{"formula": "Sn2C", "sg": "Fm-3m", "xc": "DFT-HSE06", "E_f [eV atom⁻¹]": 1.6}
{"formula": "Sr2AgGa", "sg": "Amm2", "xc": "MACE-MPA-0 (machine-learned potential)", "remark": "doubtful: it relaxed to a cell whose proportions differ from the given one's by over 8%", "E_f [eV atom⁻¹]": -0.3}
{"formula": "CsKScBiTe4", "sg": "P2/m", "xc": "DFT (LDA)", "E_f [eV atom⁻¹]": -0.9}
{"formula": "CaCd2Al2Se6", "sg": "P1", "xc": "WC", "E_f [eV atom⁻¹]": -0.9}